DFT results

We ran r²SCAN on rock salt AlN with Si on 8.33% of the cation sites and C on 8.33% of the anion sites (stress-free, one quasi-random Al44Si4C4N44 cell) (remark: not checked against measurements) and found that its lattice constant a is 4.042 Å.
We ran HSE06 on Co on Hf's site in HfZrO4 (Pc) (polar orthorhombic phase, Hf and Zr in alternate (001) planes, charge 0, spin 5/2, about C1 symmetry, nucleus: Co with 6 O at 1.96 to 2.09 Å, part of the defect and with the most spin) (remark: not checked against measurements; a lower, rearranged state exists) and found that its quadrupole coupling eQVzz/h of ⁵⁹Co is 199 MHz and its field-gradient asymmetry η is 0.27.
We ran r2SCAN on HSE06 geometries on copper at an interstitial site next to silicon-site magnesium in α-quartz silica (charge +2, spin 3/2, about C1 symmetry, nucleus: O with 1 Si at 1.63 Å, 1 Cu at 1.85 Å and 1 Mg at 1.92 Å, 3.13 Å from the atom with the most spin) and found that its quadrupole coupling eQVzz/h of ¹⁷O is 4.05 MHz and its net spin on the atom (in its Voronoi cell) is 0.123 electrons.
When V_Si near the Si2N2O/Si(001) interface (0.9 Å inside Si, measured from interface 1, 2 N + 2 Si bonded) is calculated with HSE06 (remark: one site in one model; one charge is only metastable; a nearby site is lower; a lower state of another sort isn't counted; includes a wider rearrangement of the stack; the carrier is trapped on other atoms nearby; its rebonding leaves an atom further out short of a bond; this method missed its lab check; includes rebonding), the vertical level above valence band of Si (charge -2 to -1) is 0.93 eV, the relaxation energy after the vertical transition (charge -2 to -1) is 0.29 eV and the mass-weighted displacement ΔQ between the charge states (-1/-2) is 10.4 amu^½ Å.
When the metal atom (of those within 4 Å) whose 1s level changes most at interstitial H (charge +1) in a-GaZnO (Ga:Zn = 5:1) is calculated with HSE06 on r2SCAN geometries (remark: such values missed their lab check; a learned potential made the glass; some sites include a lasting rearrangement of the glass), the size of the quadrupole coupling C_Q of ⁷¹Ga (mean over the 5 sites where it's bonded to 5 O) is 18.1 MHz.
We ran HISS on nitrogen-site chlorine in wurtzite aluminum nitride (μ_tot(q = 0) = 0 μB, μ_tot(q = -1) = 1 μB) (remark: this method missed its lab check) and found that its transition level above valence band (0/-1) is 5.93 eV and its transition level below conduction band (0/-1) is 0.69 eV.
We ran r2SCAN+rVV10 on Hf0.5Zr0.5O2 in the tetragonal P42/nmc structure with Lu replacing 6.25% of the cations, charge-balanced by vacancies on 1.56% of the O sites (on a (001) polar-phase template at 0% epitaxial strain, in its own energetically favored orientation, one Hf15Zr15Lu2O63 quasirandom configuration) (remark: this method missed its lab check; the tetragonal cell is distorted, and is tetragonal only on average) and found that its energy relative to the polar Pca21 film is 33.0 meV per formula unit.
When zirconium-site rhodium in monoclinic zirconium dioxide (charge -2, spin 1/2, about C1 symmetry, nucleus: Rh with 5 O at 2.02 to 2.19 Å, part of the defect and with the most spin) is calculated with HSE06 (remark: this charge is never the stable one), the net spin on the atom (in its Voronoi cell) is 0.818 electrons, the net s spin on the atom (in its PAW sphere) is 0.004 electrons, the net p spin on the atom (in its PAW sphere) is 0.003 electrons and the net d spin on the atom (in its PAW sphere) is 0.786 electrons.
We ran harmonic transition-state theory on rev-vdW-DF2 on the reaction SiH3Cl* → SiH3* + Cl* on Co/Si-terminated CoSi(100) precovered with 1.3 iPr-amd per nm² (1.56 nm² cell, iPr-amd: N,N'-diisopropylacetamidinate) (remark: this method missed its lab check on clean surfaces' barriers; it may split as it lands; the barrier may be too high, as the path starts above the reactants' lowest state) and found that its log10 of the forward rate constant in s⁻¹ (200 °C) is 6.6, its log10 of the forward rate constant in s⁻¹ (300 °C) is 7.7 and its log10 of the forward rate constant in s⁻¹ (400 °C) is 8.5.
When one impact of a neutral 25 eV Cl atom on bare (0001) face of Ru (θ = 0° from the surface normal, impact parameter b = 0.77 Å (Ru, top layer) and 1.30 Å (Ru, depth 2.0 Å), T_slab = 0 K, depth = 0 at the topmost host atom, negative above) is calculated with r2SCAN molecular dynamics (remark: one trajectory, not a mean), the kinetic energy of the slab (at 32.3 fs) is 9.87 eV, the kinetic energy of the slab (at 40.8 fs) is 8.03 eV, the kinetic energy of the slab (at 48.3 fs) is 7.72 eV, the kinetic energy of the slab (at 55.7 fs) is 8.08 eV, the kinetic energy of the slab (at 63.2 fs) is 6.88 eV and the kinetic energy of the slab (at 70.9 fs) is 5.57 eV.
We ran rev-vdW-DF2 on an ordered monolayer of the sulfonic acid C12H26O3S (R-SO3H → RSO3* + ½ H2, R = dodecyl) on unmodified gold (111) (grafting density 3.92 molecules/nm², 2 per simulation cell) (remark: this kind of calculation missed its lab check; such changes were mostly too negative; without the herringbone reconstruction) and found that its change in work function on coating is -0.16 eV.
We ran RPBE on rescaled r2SCAN geometries on a freestanding (110) thin film (t = 1.16 nm) of Ta2Si (ditantalum silicide) (I4/mcm) (atomic layers: 11, termination: Ta on Si (both faces), unrelaxed first interlayer spacing: 0.75 Å, temperature: 300 K, current direction: [1-1-1]) (remark: not checked against measurements) and found that its ballistic conductance per width is 8.67 G₀/nm, its ballistic conductance per cross-sectional area is 0.572 ×10¹⁵ S/m², its ratio to the bulk's ballistic conductance per area is 1.29 and its ratio to the bulk's conductivity (at the same constant relaxation time) is 1.10.
When a V_O–N complex near the m-HfO2(001)/a-SiO2 interface (1.5 Å from interface 1 in m-HfO2) is calculated with HISS (remark: one site in one model; a metastable level in HSE06; the defect moves or rebonds away from this site; includes a wider rearrangement of the stack; the same calculation in HSE06 missed its lab check), the transition level above valence band of monoclinic HfO2 (+4/+3) is 0.75 eV.
We ran r2SCAN ΔSCF on gallium-site lithium next to nitrogen-site fluorine in wurtzite gallium nitride (charge 0, atom: F with 3 Ga at 2.11 to 2.16 Å and 1 Li at 2.23 Å, part of the defect) (remark: such values missed their lab check, which had only other elements) and found that its core-level F 1s binding-energy shift (relative to F on N's site at charge +2) is -0.77 eV, its initial-state part of the F 1s shift (relative to F on N's site at charge +2) is -0.96 eV and its final-state (screening) part of the F 1s shift (relative to F on N's site at charge +2) is 0.19 eV.
We ran r2SCAN on r2SCAN+rVV10 geometries on a surface Ga atom (bonded to 5 O, and to N of the adsorbate; 1.7 Å below the adsorbate-free surface's top heavy atom) beside the adsorbed product of the step O-H* + Zr(NMe2)4 → O-Zr(NMe2)3* + HNMe2 on hydroxylated β-Ga2O3(010) (5.8 terminal OH/nm², 5.8 bridging OH/nm²) (0.73 nm⁻² coverage) (remark: the product may have lower forms) and found that its Bader charge of Ga (ground state) is 1.91 e and its Bader charge of Ga (with the core hole, counting its charge) is 2.26 e.
When an O atom (bonded to 1 In and 2 Ga at 1.85 to 2.14 Å) in a-InGaO (In:Ga = 2:1) (defect-free, melt-quenched sample 3) is calculated with HSE06 on r2SCAN geometries (remark: such values missed their lab check; a learned potential made the glass), the quadrupole coupling C_Q of ¹⁷O is -2.97 MHz.
We ran harmonic transition-state theory on optB88-vdW//rev-vdW-DF2 on the reaction Rh(CH2CHCHCH2)(Cp)* → Rh(CH2CHCHCH)(Cp)* + H* on Rh(111) (remark: the same calculation in rev-vdW-DF2 missed its lab check on barriers; an adsorbate's ring lies on the surface, and has nearly left its metal; DFT didn't follow the whole path) and found that its log10 of the forward rate constant in s⁻¹ (200 °C) is 6.3, its log10 of the forward rate constant in s⁻¹ (300 °C) is 7.4 and its log10 of the forward rate constant in s⁻¹ (400 °C) is 8.1.
When a free-standing (010) slab of antipolar orthorhombic (Pbca) HfO2 with 6 cation layers (hkl in the 10.0 × 5.2 × 5.0 Å cell setting, O → 2 F substitution at a coverage of 2 per 50 Å² on each surface) is calculated with r2SCAN+rVV10 (remark: not checked against measurements), the mean bond length in cation layer 1 (counted from the surface, mean of both faces) is 2.080 Å, the mean bond length in cation layer 2 (counted from the surface, mean of both faces) is 2.132 Å and the mean bond length in cation layer 3 (counted from the surface, mean of both faces) is 2.132 Å.
When the reaction Al(CH3)2Cl* → Al(CH3)2* + Cl* on Al-terminated γ-TiAl(110) precovered with 7.3 Br per nm² (1.37 nm² cell) is calculated with r2SCAN+rVV10//rev-vdW-DF2 (remark: the same calculation in rev-vdW-DF2 missed its lab check on clean surfaces' barriers; the layer has a lower arrangement that the search missed; the surface itself rearranges; may include a further rebuilding of the surface; any barrier to entering the layer is left out; the slab's lower magnetic state isn't used), the energy of the transition state relative to the gas-phase reactant is -0.68 eV.
We ran r2SCAN+rVV10 on the band of the rock of CH3 bonded to C (mixed with the bend of CH bonded to two C and three Mo; bend of CH bonded to two C, Mo and Pt; one mode per cell) at the reacting site after the step Pt(MeCp)Me3 → Pt(MeCp)Me2* + Me* on Mo(110) (clean) (in-plane cell area of 1.1 nm²) (remark: such values missed their lab check in r2SCAN+rVV10; other bonds also changed, which the equation doesn't show; the product may have lower forms) and found that its harmonic wavenumber is 1022 cm-1.
We ran LAK on r2SCAN geometries on an O atom (bonded to 4 Zn; 3.52 Å from the defect) at an O vacancy holding one H (charge +1; as H on metal; the missing O was bonded to 1 In and 2 Zn; nearest metals Zn at 1.8 Å, In at 2.0 Å, Zn at 2.6 Å, Zn at 3.4 Å and Zn at 3.4 Å) in amorphous In-Ga-Zn oxide (In:Ga:Zn = 2:1:3) (remark: such values missed their lab check; a learned potential made the glass) and found that its quadrupole coupling C_Q of ¹⁷O is -2.78 MHz.
We ran rev-vdW-DF2 on the elementary step Ni(CH2CHCH2)2* ⟶ Ni(CH2CHCH2)* + CH2CHCH2* on NiSi2(111) (Si termination) precovered with 5.2 CH2CHCH2/nm² (in-plane cell area 1.15 nm²) (remark: this method missed its lab check on clean surfaces' barriers; the layer has a lower arrangement that the search missed; the layer rearranges into a higher form than its reference, and a lower one may exist; the search may have missed a lower arrangement of the layer; it binds differently on the clean surface) and found that its energy of the transition state less that on the clean surface, both relative to the gas is 2.92 eV.
When gaseous Fe(CO)4(NMe3) (name: tetracarbonyl(trimethylamine)iron) is calculated with B2GP-PLYP-D3(BJ)//ωB97X-D3(BJ) (remark: not checked against measurements; the double hybrid and the other functionals disagree; spin-contaminated), the adiabatic electron affinity (the anion is in loosely held pieces) is -0.30 eV.
We ran r2SCAN-D4/SMD//B3LYP-D4 on Si–Si bond breaking by HF attack on Si(SiH3)(OH)2-SiH3 in water (cluster model for Si) (4 additional explicit water molecules, 1 M etchant, associative mechanism) (remark: this method missed its lab check) and found that its Gibbs energy of the reactant complex relative to the separated reactants (25 °C) is 11.2 kJ/mol, its Gibbs energy of the first transition state relative to the separated reactants (Si-F forms, 25 °C) is 52.4 kJ/mol, its Gibbs energy of the intermediate relative to the separated reactants (adduct, 25 °C) is 35.8 kJ/mol, its Gibbs energy of the second transition state relative to the separated reactants (Si-Si breaks and 2 H transfers, 25 °C) is 66.5 kJ/mol and its Gibbs energy of the product complex relative to the separated reactants (25 °C) is -106.0 kJ/mol.